- Mg2Ni3In3 (P63/mcm), Si substituting for In, 1 in 12: mBEEF (remark: doubtful: it includes the strain energy of another functional's geometry) substitution energy -0.19 eV
- BaAg₃Sb₂(110) (C2/m), 4.4 Å thick: HISS ionization potential (IP) 3.47 eV
- La₂Pd₆B (R3̄m): hybrid DFT (HSE06) electronic DOS in a window of about ±0.2 eV centered on the Fermi energy 0.217 states/eV per atom
- Cd7ZnS8 (Imm2), neutral Cd vacancy (site 2 of 4), 32-atom cell: DFT (r2SCAN) average nearest-neighbor outward relaxation at the defect site 0.211 Å, largest atomic shift in the host crystal 0.405 Å
- Au₈In₃ (C2/m), Ag_{In} defect (next to 11 Au and 1 In), 1 out of 9: hybrid DFT (HSE06) (remark: doubtful: it includes the strain energy of another functional's geometry) substitution energy 0.22 eV
- ZnO(110) (I4/m), 17.4 Å thick: vdW-DF2 (remark: doubtful: it includes the strain energy of another functional's geometry) specific surface energy 0.52 J/m²
- ScSbO₄(001) (P2₁/c), 5.3 Å thick: HISS ionization potential (IP) 8.73 eV
- MnPdNi (P6̄m2): DFT (r2SCAN) mean atomic volume 13.4 A^3/atom
- Ta2TiPt2Se10 (P1), neutral Se vacancy (site 3 of 10), 30-atom cell: r2SCAN+rVV10 electronic DOS in a window of about ±0.4 eV centered on the Fermi energy 0.339 states/eV per atom
- RbErO₂ (R3̄m): DFT (PBEsol) maximum site-projected spin moment 2.858 μB
- Al2AsBi (I-42d), (110) surface, 4.3 Å film: DFT (r2SCAN) ionization potential (IP) 5.32 eV
- SnSiGe₂ (P1), neutral Sn_{Si} defect (site 4 of 4), 32-atom host supercell, chemical potentials taken from the elemental phases: DFT (r2SCAN) defect formation energy 0.10 eV
- ZrTiAg, thin (101)-oriented layer, roughly 10 angstroms thick: DFT (PBEsol) calculated band-gap energy 0.00 eV
- MgBeCdSe₃ (Cc): SCAN (remark: doubtful: it includes the strain energy of another functional's geometry) enthalpy of mixing ΔH_mix from the Cc end members Be₂CdSe₃ and Mg₂CdSe₃ 9.909 meV atom⁻¹
- CsSnFBr2 (P21/m), (010) surface, 13.1 Å film: vdW-DF3-opt1 (remark: doubtful: the cells may differ in a second way, such as a distortion that only some of them made, so their differences needn't come from the stated change) ionization potential (IP) 5.61 eV
- CaMg₅La₂(100) (I4/mmm), 5.0 Å thick: hybrid DFT (HSE06) (remark: doubtful: it includes the strain energy of another functional's geometry) specific surface energy 0.66 J/m²
- TiRuRhZn (F4̄3m): PET-OMat-S (machine-learned potential) Voigt–Reuss–Hill shear modulus 67.34 GPa, VRH Young's modulus 180.1 GPa, elastic stiffness coefficient c11 243.0 GPa, elastic stiffness coefficient c12 155.2 GPa, elastic stiffness coefficient c44 89.67 GPa, Hill-averaged Poisson ratio 0.337
- Zr₂Co₂Al(100) (P4/mbm), 13.7 Å thick: DFT (LDA) electronic DOS in a window of about ±0.2 eV centered on the Fermi energy 0.851 states/eV per atom
- Rb2H2Te (C2/c): r2SCAN+D3(BJ)-ATM+SOC (remark: doubtful: it includes the strain energy of another functional's geometry) ΔHf -0.74 eV per atom
- CuCdHgGaSe₄ (C2): DFT (PBEsol) calculated band-gap energy 0.00 eV
- YZnGa3, (100) film, about 8 Å thick, with In for the outermost Ga: hybrid DFT (HSE06) vacuum work function 4.03 eV
- NaPbIrH₆(110) (F4̄3m), 7.8 Å thick: optB88-vdW electron affinity χ 3.00 eV
- TiVO₄ (Pca2₁): HISS (remark: doubtful: the cells may differ in a second way, such as a distortion that only some of them made, so their differences needn't come from the stated change) calculated maximum gap around the Fermi energy 3.684 eV, calculated gap between the highest occupied and lowest unoccupied levels 3.684 eV
- MgCdZnS₃ (Cm), neutral V_{Cd} defect, periodic cell with 36 atoms: hybrid DFT (HSE06) (remark: doubtful: the k-mesh, or the interpolation on it, may be too coarse) calculated gap between the highest occupied and lowest unoccupied levels 0.071 eV
- Ti₃In₃Al₂(101̄0) (P6̄2m), 12.8 Å thick: MS0 calculated band-gap energy 0.00 eV
- Nb₇Pt (R3̄m), neutral V_{Nb} defect (site 3 of 3), supercell size: 32 atoms, chemical potential limit: Pt-rich: hybrid DFT (HSE06) (remark: doubtful: it includes the strain energy of another functional's geometry) defect formation energy 3.70 eV
- Li₂TiN₂ (P3̄m1), neutral Hᵢ defect, periodic cell with 45 atoms: DFT (r2SCAN) total magnetization of the cell 1 μB, maximum site-projected spin moment 0.376 μB
- In₅Ga₂AlN₈ (P3m1), neutral V_{Ga} defect (site 2 of 2), periodic cell with 48 atoms: hybrid DFT (HSE06) calculated gap between the highest occupied and lowest unoccupied levels 0.149 eV, total magnetization of the cell 3 μB, maximum site-projected spin moment 0.643 μB
- Ti3Ni3Ge2Si (P-62m): optB86b-vdW electronic DOS in a window of about ±0.4 eV centered on the Fermi energy 0.735 states/eV per atom
- Hg₃SSe₂(100) (Cmc2₁), 6.4 Å thick: HLE17 ionization potential (IP) 7.09 eV
- HfZr3N4 (P4/mmm): r2SCAN+SOC electronic DOS in a window of about ±0.2 eV centered on the Fermi energy 0.305 states/eV per atom
- ScAu (Pm-3m): DFT (r2SCAN) electronic DOS in a window of about ±0.4 eV centered on the Fermi energy 0.706 states/eV per atom